Simulation summary

At the transition-state theory on ωB97M-V//r2SCAN+rVV10 level, methoxo(methyl)bis(methylcyclopentadienyl)hafnium adsorbed on SiO$_{2}$(101) (α-cristobalite, 4.9 single SiOH/nm²) (1.63 nm² slab cell, gas phase at 10 Pa) (remark: not checked against measurements) shows a log10 θ$_{eq}$ of the intact molecule at 250 °C, neglecting reactions of -5.1. At the transition-state theory on rev-vdW-DF2//r2SCAN+rVV10 level, the reaction SiH2(NEt2)2 → SiH2(NEt2)* + NEt2* (SiH2(NEt2)2 = bis(diethylamino)silane) at a full inhibitor layer of aniline (bound by aniline → C6H6N* + ½ H2; 2.7 per nm²) on clean (110) facet of W (1.48 nm² slab cell, gas phase at 10 Pa) (remark: not checked against measurements; the inhibitors move aside, over an unknown barrier; the product can fall back, so it assumes a further step that takes 1 s; with estimated vibrations) shows a log10 of the net rate per site in s⁻¹ at 150 °C, ignoring competing reactions of -31.7, a log10 of the net rate per site in s⁻¹ at 250 °C, ignoring competing reactions of -28.9 and a log10 of the net rate per site in s⁻¹ at 350 °C, ignoring competing reactions of -26.9. At the r2SCAN+rVV10 level, HfCl4 adsorbed on a full inhibitor layer of butanethiol (bound by BuSH + NH2* → C4H9S* + NH3; 3.8 per nm²) on aminated monoclinic HfO2(001), with 3.8 bridging NH2 and 3.8 bridging OH per nm² (1.06 nm² cell) (remark: the slab has a lower form) shows a smallest separation between an Hf atom of the molecule and an H atom of an inhibitor of 3.31 Å, a height of the precursor's Hf relative to the undisturbed layer's topmost non-H atom of 2.7 Å and a net charge of the adsorbed molecule by Bader charge analysis of 0.01 e. According to transition-state theory on rev-vdW-DF2//r2SCAN+rVV10, Mo(CO)6 adsorbed on a full inhibitor layer of thiophene (bound by thiophene → C4H3S* + ½ H2; 3.9 per nm²), less one molecule per cell, on pristine TiN(100) (1.78 nm² slab cell, gas phase at 10 Pa) (remark: not checked against measurements; with estimated vibrations) has a log10 θ$_{eq}$ of the intact molecule at 250 °C, neglecting reactions of -7.3. According to transition-state theory on rev-vdW-DF2//r2SCAN+rVV10, the reaction HfCp(OMe)3 → Hf(C5H5)(OMe)2* + OMe* (HfCp(OMe)3 = (cyclopentadienyl)trimethoxohafnium) at a full inhibitor layer of acetic acid (bound by AcOH → C2H3O2* + ½ H2; 6.7 per nm²), less one molecule per cell, on clean (111) facet of Cu (1.48 nm² slab cell, gas phase at 10 Pa) (remark: not checked against measurements; the inhibitors move aside, over an unknown barrier; the product can fall back, so it assumes a further step that takes 1 s; with estimated vibrations) has a log10 of the net rate per site in s⁻¹ at 150 °C, ignoring competing reactions of -11.4, a log10 of the net rate per site in s⁻¹ at 250 °C, ignoring competing reactions of -11.8 and a log10 of the net rate per site in s⁻¹ at 350 °C, ignoring competing reactions of -12.5. At the transition-state theory on r2SCAN+rVV10 level, the reaction Ru(tmm)(CO)3 → Ru(tmm)(CO)3* (between the inhibitors; Ru(tmm)(CO)3 = tricarbonyl(trimethylenemethane)ruthenium) at a full inhibitor layer of butyl(dimethylamino)dimethylsilane (bound by SiMe2(nBu)(NMe2) → SiC8H20N* + ½ H2; 1.9 per nm²) on clean (0001) facet of Ru (1.57 nm² slab cell, gas phase at 10 Pa) (remark: not checked against measurements; from a constrained structure, not a true saddle; the inhibitors move aside, over an unknown barrier; the top may be a constrained point on the way into the layer; with estimated vibrations) shows a log10 of the net rate per site in s⁻¹ at 150 °C, ignoring competing reactions of -2.2, a log10 of the net rate per site in s⁻¹ at 250 °C, ignoring competing reactions of -2.1 and a log10 of the net rate per site in s⁻¹ at 350 °C, ignoring competing reactions of -2.0. At the r2SCAN+rVV10 level, the reaction MoCl5 → MoCl4* + Cl* at a full inhibitor layer of (dimethylamino)dimethyl(3,3,3-trifluoropropyl)silane (bound by SiMe2(C2H4CF3)(NMe2) + H* → SiC5H10F3* + C2H7N; 1.8 per nm²) on amorphous Al$_{2}$O$_{3}$ with 7.2 OH/nm² (lateral cell area: 1.11 nm²) (remark: an unconfirmed saddle; one patch of a glass that a learned potential made; other bonds change too; the slab has a lower form) shows a Bader charge of the reacting Al atom at the transition state of 2.57 e, a Bader charge of the reacting O atom at the transition state of -1.25 e, a Bader charge of the reacting Mo atom at the transition state of 2.19 e and a Bader charge of the reacting Cl atom at the transition state of -0.68 e.